When a Zn atom (bonded to 4 O; 2.50 Å from the defect) at interstitial H (charge -1; as a hydroxyl; nearest metals Zn at 2.5 Å, Zn at 2.5 Å, In at 2.6 Å, Ga at 2.7 Å and Ga at 2.9 Å) in amorphous InGaZnO4 of low density (5.53 g/cm³) is calculated with r2SCAN meta-GGA (remark: not checked against measurements; a learned potential made the glass; metals trap two of the electrons, and in HSE06 such forms are almost never as stable as charge +1; without the cell's charged background, about 0.2 eV higher per unit of positive charge; with the core hole its sign may differ), the Zn 1s binding energy shift without final-state effects, relative to the Zn average in the defect-free film is -0.07 eV and the initial-state ΔBE(Zn 1s) vs. the same atom without the defect is -0.10 eV.